Simulation summary

Formula	Space group	Method	Result
Ni₈Pt₂Sb	C2/m, #12	r²SCAN	electric field gradient Vzz at Sb -2.04 ×10²¹ V/m²; Sb quadrupolar asymmetry parameter ηQ 0.98; magnitude of CQ(Sb) 26.8 MHz; highest-frequency Sb NQR line 7.11 MHz
CaYMg	I4mm, #107	r²SCAN	net spin moment 0.00 μ_B/atom
ZrTi₂Ge	Cmcm, #63	r²SCAN	smallest titanium–titanium separation d_min 2.72 Å; shortest Ti–Ge bond length 2.75 Å; shortest Zr–Ge bond length 2.82 Å
LaRuSn	C2/m, #12	r²SCAN	44 component of the elastic stiffness tensor in Voigt notation 42.8 GPa; 55 component of the elastic stiffness tensor in Voigt notation 26.9 GPa; 66 component of the elastic stiffness tensor in Voigt notation 51.0 GPa; 15 component of the elastic stiffness tensor in Voigt notation 3.5 GPa; 25 component of the elastic stiffness tensor in Voigt notation 5.4 GPa; 35 component of the elastic stiffness tensor in Voigt notation -26.2 GPa